We ran r2SCAN on Cu3Au-type TiPt3 and found that its net spin moment is 0.00 μ_B/atom. We ran r2SCAN+rVV10 on monoclinic tin sulfide (Sn6S5) (C2/m, monoclinic) and found that its net spin moment is 0.00 μ_B/atom. We ran HSE06 on MgCd2O3 (Cmc21) and found that its net spin moment is 0.00 μ_B/atom. We ran r2SCAN on Fe5Pt3 (P4/mmm) and found that its net spin moment is 2.03 μ_B/atom. We ran HSE06 on tetragonal potassium gallium telluride (KGaTe2) (I-42d, tetragonal) and found that its net spin moment is 0.00 μ_B/atom. We ran r2SCAN+rVV10 on SbAsTeSe2 (R3m) and found that its net spin moment is 0.00 μ_B/atom. When tetragonal intermetallic SrMg2Ag4 (I4/mmm, tetragonal) is calculated with r2SCAN, the net spin moment is 0.00 μ_B/atom. When orthorhombic magnesium cadmium zinc oxide (MgCd2ZnO4) (Imma, orthorhombic) is calculated with HSE06, the net spin moment is 0.00 μ_B/atom. We ran r2SCAN+rVV10 on monoclinic silver bromide (AgBr2) (C2/m, monoclinic) and found that its net spin moment is 0.00 μ_B/atom. When Sn5Se6 (R-3m) is calculated with optB86b-vdW, the net spin moment is 0.00 μ_B/atom. When orthorhombic scandium selenide (Sc3Se) (Cmcm, orthorhombic) is calculated with r2SCAN (remark: the magnetic order is undecided), the net spin moment is 0.00 μ_B/atom. When rhombohedral intermetallic YSc2 (R-3m, rhombohedral) is calculated with r2SCAN, the net spin moment is 0.00 μ_B/atom. We ran r2SCAN+U on NaMn3(CO3)4 (R32) (remark: the magnetic order is undecided) and found that its net spin moment is 0.70 μ_B/atom. We ran r2SCAN on monoclinic intermetallic Ba12Ir2Au5 (Pm, monoclinic) and found that its net spin moment is 0.00 μ_B/atom. When MnGa2 (P4/mmm) is calculated with r2SCAN, the net spin moment is 0.00 μ_B/atom. When NaCd2InTe4 (I-42m) is calculated with HSE06, the net spin moment is 0.00 μ_B/atom.